Calculated properties

1. film of Ra (110) on bcc W (110): r2SCAN+rVV10 work of separation (WoS) 1.78 J/m², shortest distance across the interface 3.10 Å, contact potential -2.64 eV
2. NbSi2 (0001) on top of CsICl2 (01-12): r2SCAN+rVV10 with HSE06 band edges (remark: this method failed a lab check: a barrier's change between two metals on one substrate) E_c − E_F at the interface 1.69 eV, E_F − E_v at the interface 1.52 eV
3. tetragonal Ba3In2O5Cl2 (I4/mmm): r2SCAN meta-GGA elastic shear modulus 36 GPa, modulus of elasticity 93 GPa
4. TiO2 (101) [P4_2/mnm] covered by LaCrO3 (110): r2SCAN+rVV10 with HSE06 band edges valence band lineup (film measured from the substrate) 0.261 eV, conduction band lineup (film measured from the substrate) 1.29 eV
5. Ba0.5Pb0.5Zr0.5Sn0.5O3/SrHfO3 on Ba0.5Pb0.5Zr0.5Sn0.5O3(001): a dielectric-dependent hybrid+SOC (remark: this method failed a lab check: barrier for electrons) conduction band lineup (second layer measured from the first layer) 1.18 eV
6. BaSnO3 (100) covered by BeTe (110), fit 2: r2SCAN+rVV10 with HSE06 band edges valence band lineup (film measured from the substrate) 2.69 eV, conduction band lineup (film measured from the substrate) 2.49 eV
7. Pb (100) on top of cubic ZnS (110), fit 2: r2SCAN+rVV10 with HSE06 band edges (remark: this method failed a lab check: a barrier's change between two metals on one substrate) E_c − E_F at the interface 1.33 eV, E_F − E_v at the interface 2.08 eV
8. P42/mnm SnO2(100) on F-43m InSb(110): r2SCAN+rVV10 work of separation (WoS) 0.944 J/m², shortest distance across the interface 2.16 Å, interface dipole (ID) 1.44 eV
9. hexagonal CdSe (10-10) covered by BaCu2Se2 (101): r2SCAN+rVV10 with HSE06 band edges valence band lineup (film measured from the substrate) 1.09 eV, conduction band lineup (film measured from the substrate) 1.32 eV
10. bilayer with MgCl2 on top of SnSe: r2SCAN+rVV10 binding energy per unit area 11.5 meV/Å^2, van der Waals gap 3.59 Å, interfacial dipole shift -0.142 eV
11. film of Au (100) on KNbO3 (100): r2SCAN+rVV10 shortest distance across the interface 3.46 Å, interface dipole (ID) 0.902 eV
12. NdAlO3 (10-14) covered by GdGaO3 (100): r2SCAN+rVV10 with HSE06 band edges (remark: 4f levels left out) valence band lineup (film measured from the substrate) -0.290 eV, conduction band lineup (film measured from the substrate) -0.142 eV
13. film of cubic CdSe (110) on CdSnAs2 (110): r2SCAN+rVV10 work of separation (WoS) 1.08 J/m², shortest distance across the interface 2.58 Å, interface dipole (ID) 0.199 eV
14. monoclinic Ga2O3 (100) covered by ZnCr2O4 (100): r2SCAN+rVV10 with HSE06 band edges valence band lineup (film measured from the substrate) -0.248 eV, conduction band lineup (film measured from the substrate) -0.159 eV
15. CaI2 (0001) covered by Bi2GeO5 (100): r2SCAN+rVV10 with HSE06 band edges valence band lineup (film measured from the substrate) -1.01 eV, conduction band lineup (film measured from the substrate) -1.75 eV
16. film of YSi (010) on La3TaO7 (001): r2SCAN+rVV10 (remark: this method failed a lab check: work of separation) work of separation (WoS) 1.81 J/m²
17. Na (100) on top of Na3P (0001): r2SCAN+rVV10 with HSE06 band edges (remark: this method failed a lab check: a barrier's change between two metals on one substrate) E_c − E_F at the interface -0.166 eV, E_F − E_v at the interface 1.32 eV
18. film of SrTl (100) on BaSb2O6 (10-11): r2SCAN+rVV10 (remark: this method failed a lab check: work of separation) work of separation (WoS) 2.28 J/m²
19. cubic ordered Mg0.75Zn0.25Te (P-43m): DD-RSH-CAM with spin-orbit coupling calculated E_g^dir − E_g (DD-RSH-CAM) 0.00 eV
20. monoclinic Sr2LuBiO6 (P2_1/c): HSE06 hybrid DFT calculated E_g^dir 3.90 eV, calculated energy gap including spin-orbit interaction 3.59 eV
21. R-3m CdCN2(01-12) on P4/nmm WO3(001): r2SCAN+rVV10 with HSE06 band edges valence band lineup (film measured from the substrate) 1.77 eV, conduction band lineup (film measured from the substrate) 3.70 eV
22. bilayer with CdCl2 on top of PdS2: r2SCAN+rVV10 with HSE06 band edges (remark: this method failed a lab check: barrier for holes) valence band lineup (bottom layer measured from the top layer) 2.75 eV
23. film of tetragonal MoO2 (001) on Nb5Se4 (110): r2SCAN+rVV10 work of separation (WoS) 1.48 J/m², shortest distance across the interface 2.05 Å, contact potential 0.741 eV
24. SrZr0.25Sn0.75O3/SrHfO3 heterostructure, strained to Ba0.5Ca0.5Hf0.75Ge0.25O3 (001): a dielectric-dependent hybrid+SOC (remark: this method failed a lab check: barrier for electrons) conduction band lineup (second layer measured from the first layer) 1.00 eV